La<sub>5</sub>Lu<sub>3</sub>Si<sub>8</sub>O<sub>28</sub> in P1 by DFT (r2SCAN) -> mean La–neighbor distance (7 nearest neighbors) 2.477 Å